Calculated properties

[DFT (r2SCAN)] substitutional Cu on an Si site at the coincidence interface between tetragonal MoSi2(110) and O-terminated α-quartz SiO2(0001), solute replacing the most open Si atom, one per 1.59 nm², 9:7 surface-cell coincidence, 19° rotation, strain on SiO2 4.4% and 4% (remark: not checked against measurements; an idealized interface, with no sites tried inside the SiO2; the partner has distorted): segregation energy relative to a substitutional site in bulk MoSi2 (negative = favorable segregation) = 0.05 eV
[hybrid DFT (HSE06)] theta-Al2O3, Mg_Al–F_O, charge -1, spin 1/2, on the O site with 3 Al at a mean 1.83 Å and the Al site with 6 O at a mean 1.93 Å, about C1 symmetry, nucleus: Al with 4 O at 1.74 to 1.84 Å, 2.63 Å from the atom with the most spin (remark: this charge is never the stable one): ²⁷Al nuclear quadrupole coupling constant (NQCC) = -7.41 MHz, quadrupole asymmetry parameter = 0.50, integrated spin magnetization in the atom's Voronoi volume = 0.174 electrons, PAW-sphere s spin population of the atom = 0.017 electrons, N_p↑ − N_p↓ in the atom's PAW sphere = 0.027 electrons, d-projected spin magnetization within the atom's PAW sphere = 0.015 electrons
[HSE06+rVV10 on r²SCAN+rVV10 geometries] lone zirconium atom on a free-standing one-layer 1T-PtSe2 membrane with two Se vacancies, one in each face and as near each other as possible (remark: the same calculation in r2SCAN+rVV10 missed its lab check; may not be converged): energy of the transition state for crossing the sheet, with the free atom as zero = -7.11 eV, ΔE_TS for passing through the sheet (ref. adatom on pristine sheet) = -3.52 eV
[DFT (r2SCAN)] baddeleyite-type HfO2, N_O–Ca_Hf, O site (3 × Hf, 2.04–2.14 Å), q = +3 (remark: such values missed their lab check, which had only other elements): initial-state ΔBE(Hf 4f) vs. defect-free crystal (single atom at r = 2.7 Å from defect center) = 0.89 eV, initial-state ΔBE(Hf 4f) vs. defect-free crystal (single atom at r = 3.3 Å from defect center) = 0.67 eV, initial-state ΔBE(Hf 4f) vs. defect-free crystal (single atom at r = 4.4 Å from defect center) = 1.03 eV
[optB86b-vdW] bilayer of MoSiGeN4 (N-Si-N-Mo-N-Ge-N from the bottom) on MoSiGeN4 (N-Ge-N-Mo-N-Si-N from the bottom) in AbBcBbA BaAcAaB stacking, stacking listed bottom to top, anions in uppercase (remark: not checked against measurements): vertical distance between the nearest atomic planes of adjacent layers = 2.847 Å, interlayer C-mode frequency (rigid-layer approximation) = 24.5 1/cm, interlayer breathing mode of rigid layers = 31.9 1/cm
[r²SCAN with HSE06 band edges] zircon-type ZrSiO4, Mg_i defect, best-case growth conditions for incorporation, μ_Mg = -1.48 eV with the elemental standard state as zero (remark: a lower state may be missing; not checked against measurements): formation energy in the +2 charge state with the Fermi level at the valence band maximum = -5.48 eV, formation energy in the +1 charge state with the Fermi level at the valence band maximum = -0.19 eV, formation energy in the 0 charge state with the Fermi level at the valence band maximum = 5.14 eV, formation energy with the Fermi level at midgap = 0.97 eV
[RPBE//rev-vdW-DF2] CH2NH2/NiAl(100) (Al-terminated) (remark: the same calculation in rev-vdW-DF2 missed its lab check): E_f [CH4(g)/NH3(g)/H2(g) reference] = 0.24 eV
[rev-vdW-DF2] bilayer of SnSSe (S-Sn-Se from the bottom) in AbC CbA stacking, stacking listed bottom to top, anions in uppercase (remark: not checked against measurements): electrostatic potential of the top vacuum region relative to the bottom one = 667.5 mV
[rev-vdW-DF2] atomic Co adsorbed on Co/Si-terminated CoSi(100) precovered with 12.8 Si per nm², 1.17 nm² cell (remark: the surface itself rearranges): nearest surface Si distance from adsorbate Co = 2.18 Å, d_min(Co_ads-Co_surf) = 2.63 Å
[DFT (PBEsol)] vacancy-compensated Ba-doped Pca2₁ Hf0.5Zr0.5O2, Ba on 3.12% of cation sites and vacancies on 1.56% of O sites, film constrained in plane to the (001) net of the polar phase, biaxially strained by -2%, own lowest-energy orientation, alloy modeled by one Zr16Hf15BaO63 SQS (remark: not checked against measurements): shortest lattice parameter of the pseudocubic cell = 4.936 Å, median of the three pseudocubic lattice parameters = 5.157 Å, longest pseudocubic axis = 5.281 Å
[r²SCAN on HSE06 geometries] cubic Y2O3 (Ia-3), Hf on Y's site next to Hf on Y's site, charge -1, spin 1/2, on the Y site with 6 O at a mean 2.28 Å and the Y site with 6 O at a mean 2.28 Å, about C1 symmetry, nucleus: O with 4 Y at 2.23 to 2.34 Å, 2.27 Å from the atom with the most spin (remark: in a test radical the isotropic part was over 25% off the all-electron value): ¹⁷O isotropic hyperfine coupling constant = -16.5 MHz, ¹⁷O anisotropic hfi parameter (A∥ − a)/2 = -3.22 MHz
[DFT (r2SCAN)] a-InGaZnO (In:Ga:Zn = 1:3:6), Zn atom (neighbours O at 1.92, 1.92 and 2.07 Å; H at 1.68 Å; nearest metal Zn at 2.67 Å; 1.68 Å from the defect) at interstitial H (charge -1; as H on metal; nearest metals Zn at 1.7 Å, Zn at 1.7 Å, Zn at 3.1 Å, Zn at 3.1 Å and Zn at 3.3 Å) (remark: such values missed their lab check; a learned potential made the glass; usually not the lowest form at this charge; the sign means little, as η is near 1): QCC C_Q for Zn-67 = -19.2 MHz, η (EFG) = 0.95
[HSE06 on r²SCAN geometries] amorphous In-Ga-Zn oxide (In:Ga:Zn = 2:3:1), Zn atom (bonded to 5 O; 2.44 Å from the defect) at interstitial H (charge -1; as a hydroxyl; nearest metals Zn at 2.3 Å, Zn at 2.4 Å, In at 2.6 Å, Ga at 2.6 Å and Ga at 2.7 Å) (remark: such values missed their lab check; a learned potential made the glass; metals trap two of the electrons, and in HSE06 such forms are almost never as stable as charge +1; includes a lasting rearrangement of the glass): QCC C_Q for Zn-67 = 22.6 MHz
[DFT (PBEsol)] hydroxylated (101) face of α-cristobalite SiO2 with 4.9 OH nm⁻² present as single silanols, band of the O-H stretch of hydrogen-bonded OH bonded to Si (the highest in wavenumber of 3 such; one mode per cell) at the reacting site after the step O-H* + Si(nPr)(OMe)3 → O-Si(OMe)3* + C3H8, simulation cell of 1.6 nm² (remark: such values missed their lab check in r2SCAN+rVV10; the product may have lower forms): vibrational frequency in the harmonic approximation = 3379 1/cm
[rev-vdW-DF2] one iridium atom incorporated on the zirconium sublattice of ZrSi2 at 4.6 Å below the silicon-terminated (021) face, setting with b > a > c: vertical position of Ir above the clean surface's outermost atoms = -4.69 Å, Ir displacement from the ideal lattice site = 0.61 Å, shortest d(Ir–Si) = 2.42 Å, Ir Bader charge = -1.29 e, greatest distance moved by a host atom = 0.22 Å
[r²SCAN+rVV10] otherwise clean GaAs(001)-β2(2×4), reaction PH3(g) + Cl* → PH2* + HCl(g) (exchange with a surface group; the molecule's H atom bonds to the surface group's Cl atom, and the rest of the molecule stays on the surface) at a surface Ga atom at the trench's edge, a neighbouring As bears H, 2.55 nm² cell (remark: not checked against measurements): adsorption energy prior to reaction, negative for binding = -0.97 eV, reaction energy from separated reactants to separated products = 1.29 eV, ΔE_rxn from the separated reactants to the separated products, at the most favourable site found = 0.66 eV, energy of reaction from isolated reactants to adsorbed products, before any product desorbs = 0.72 eV, desorption energy of the volatile product = 0.57 eV
[r²SCAN ΔSCF on r²SCAN+rVV10 geometries] clean C54-TiSi2(001) slab, surface Ti atom (bonded to 8 Si, and to Cl of the adsorbate; 0.1 Å above the adsorbate-free surface's top heavy atom; one of 2 alike) beside intact adsorbed MoCl5, adsorption density 0.64 nm⁻² (remark: its lab check passed, but had no case like this; the thin slab distorts; the surface is metastable, as it has a lower form; its calibration, in a metal, may not carry over; at best metastable, as a reacted form is lower; may include a change of magnetic state): Ti 2p3/2 binding energy (referenced to the Fermi level, calibrated to one measured line) = 453.71 eV
[HISS] monoclinic Ga2O3, V_O–N_O, 3-fold Ga-coordinated O site (mean distance 1.91 Å) and 4-fold Ga-coordinated O site (mean distance 2.01 Å), total magnetic moment 1 μB for q = 0 and 0 μB for q = -1, metastable configuration for q = -1 (remark: one charge is never the lowest (negative U); such values missed their lab check): optical ionization energy (vertical) for electron detrapping from charge -1 = 2.68 eV
[hybrid DFT (HSE06)] diamond-cubic Ge (Fd-3m), N on Ge's site next to S on Ge's site, in its lowest form at each charge: relaxation volume at charge +1, Fermi level at the top of the valence band = -19.5 Å^3, charge-state +1 relaxation volume, Fermi level pinned to the conduction band edge = -11.3 Å^3, strain derivative of the defect formation energy, dE_f/dε, for biaxial tension in the (001) plane, q = +1, E_F at the VBM = 115 meV/%, lowest slope of formation energy vs. tensile strain among defect orientations, uniaxial stress along [110], charge +1, Fermi level at the valence band maximum = -24 meV/%, strain coefficient of the formation energy (tension positive) for uniaxial loading along [110] with free lateral relaxation, most positive over orientations, charge +1, Fermi level at E_V = 136 meV/%
[rev-vdW-DF2] reaction SiH3SiH2* → SiH3* + SiH2* on Ru/Si-terminated CsCl-type RuSi(110) precovered with 8.2 Si per nm², A = 0.97 nm² (remark: this method missed its lab check on clean surfaces' barriers; the surface itself rearranges; an adsorbed state may be short-lived): transition-state energy relative to the adsorbed reactant = 0.14 eV
[RPBE//rev-vdW-DF2] Si2Cl6 at Si-terminated MoSi2(112) (tetragonal polymorph) precovered by 3.2 N(CH3)2 per nm², A = 1.24 nm² (remark: the same calculation in rev-vdW-DF2 missed its lab check on clean surfaces): adsorbate binding energy (negative = attractive) = 0.33 eV, shift in adsorption energy vs. the clean surface (positive if weaker) = -0.05 eV
[PBEsol on r²SCAN geometries] NbB2 (P6/mmm), vacancy-assisted manganese migration, substituting for Nb, as a complex with a vacant Nb site: m_Mn at the TS = 1.71 μ_B
[hybrid DFT (HSE06)] cubic diamond (C), H_i–Ge_C, total magnetic moment 0 μB for q = +1 and 1 μB for q = 0 (remark: it has rearranged away from the named sites; the pair isn't bound at some charges; such values missed their lab check): relaxation energy in charge state +1, from the equilibrium geometry of charge state 0 = 0.19 eV, Huang–Rhys factor for lattice relaxation after the charge-state change 0 → +1, evaluated in charge state +1 = 3.0, 1D effective phonon energy ħΩ, charge +1, +1/0 CCD = 64 meV, relaxation energy in charge state 0, from the equilibrium geometry of charge state +1 = 0.63 eV, Huang–Rhys factor for lattice relaxation after the charge-state change +1 → 0, evaluated in charge state 0 = 6.3, 1D effective phonon energy ħΩ, charge 0, +1/0 CCD = 101 meV
[DD-r²SCAN] beta-Si3N4 (P63/m), Tc on Si's site, net spin 2 μB at charge -5 and 1 μB at charge -6 (remark: an unsure charge correction): ΔQ in the one-dimensional configuration coordinate diagram (-5/-6) = 1.35 amu^½ Å, peak atomic displacement for the -5/-6 charge-state pair = 0.09 Å
[r²SCAN+rVV10] shorted FeCAP made of (001)-oriented Pca21 Hf0.5Zr0.5O2 and Cu(111) electrodes, 8 cation planes thick, ordered alloy, fcc Cu strained to fit the film, abrupt single-domain model, polarization counted from cubic fluorite, polarized from bottom to top, with one O moved from the film's outermost layer into the electrode at the top interface, one per 79 Å², neutral cell (remark: not checked against measurements): shortest vacancy–Zr distance after geometry optimization = 2.12 Å, shortest vacancy–O distance after geometry optimization = 2.08 Å, shortest vacancy–Hf distance after geometry optimization = 2.25 Å, distance from the moved O to the nearest O (after relaxation) = 2.90 Å, equilibrium distance from the moved O to the nearest Cu = 1.91 Å
[harmonic transition-state theory on optB88-vdW//rev-vdW-DF2] the reaction MoO2* → MoO* + O* on Si-terminated Mo5Si3(110) (remark: the same calculation in rev-vdW-DF2 missed its lab check on barriers; the saddle has no imaginary mode on a rigid slab): log10 of the forward rate coefficient in s⁻¹ at 200 °C = 9.2, log10 of the forward rate coefficient in s⁻¹ at 300 °C = 9.8, log10 of the forward rate coefficient in s⁻¹ at 400 °C = 10.2, log₁₀(k_−1/s⁻¹), reverse step, per site with θ = 1 for each reacting adsorbate, T = 300 °C = 8.2
[ωB97X-D3(BJ)] gas-phase protolysis Sc(MeCp)3 + N2H4 → Sc(NH2NH)(MeCp)2 + MeCpH, MeCpH: 1-methylcyclopentadiene: ΔS‡ (298 K, 1 bar, singlet path, vs. separated reactants) = -184.6 J/(mol K), ΔZPVE from the separated reactants to the singlet TS = -10.4 kJ mol⁻¹
[hybrid DFT (HSE06)] all-amorphous HfO2-on-InGa3Zn2O8 stack, In atom (bonded to 4 O at 2.02 to 2.15 Å; 2.9 Å from the defect's centre; 2.5 Å into the amorphous InGa3Zn2O8 from the interface) at an O vacancy with added N (charge +4; spin moment 1 μB; at the interface) in a stack (remark: one small model of the interface; includes a wider rearrangement of the stack; atoms move off their sites): ground-state intrinsic atomic orbital (IAO) charge on the indium atom = 1.21 e
[HISS] P on Ge's site with added H near the interface of GeO2 on Ge(001), 3.6 Å into the Ge from interface 1 (remark: one site in one model; not checked against measurements): H binding energy at fixed charge state q = +1 (free-atom reference, positive = bound) = 1.07 eV, H binding energy at fixed charge state q = 0 (free-atom reference, positive = bound) = 1.97 eV, H binding energy with respect to the isolated atom, Fermi energy at the valence-band edge of Ge (positive if binding is favourable) = 1.13 eV, hydrogen binding energy referenced to the free atom for a Fermi level in the middle of the germanium band gap (positive when bound) = 1.59 eV, E_bind (isolated H atom reference, E_F = E_CBM(Ge), > 0 if bound) = 1.79 eV
[ωB97X-D3(BJ)] the transition state of the gas-phase ligand exchange RhCl3 + SiH(CH3)3 → RhHCl2 + SiCl(CH3)3, singlet path: Si-Cl distance (forming bond) = 2.73 Å, Mayer bond order of the forming Si-Cl bond = 0.26
[HSE06 on r²SCAN geometries] amorphous In-Ga-O with In:Ga = 1:5, O atom (bonded to 1 In and 2 Ga; 3.54 Å from the defect) at interstitial H (charge -1; as a hydroxyl; nearest metals Ga at 2.5 Å, Ga at 2.6 Å, Ga at 2.8 Å, Ga at 3.0 Å and Ga at 3.2 Å) (remark: such values missed their lab check; a learned potential made the glass; metals trap two of the electrons, and in HSE06 such forms are almost never as stable as charge +1; includes a lasting rearrangement of the glass): ¹⁷O quadrupolar coupling constant C_Q = 6.22 MHz
[HSE06-D3(BJ)//r²SCAN+rVV10] AlN(10-10), with one OH on each top Al and one H on each top N, etch step *Al + *OH + HCl(g) + H2O(g) → *Al-Cl + H2O(g) + H2O(g) (HCl turning OH into H2O, with H2O as the proton's relay), 0.93 nm² cell (remark: not checked against measurements; the surface is metastable, as it has a lower form): energy of co-adsorption of both molecules prior to reaction (exothermic negative) = -1.00 eV, reaction energy from separated reactants to separated products = -0.29 eV, ΔE_rxn from isolated reactants to adsorbed products (before desorption) = -1.28 eV, desorption energy E_des of both gas-phase products = 0.98 eV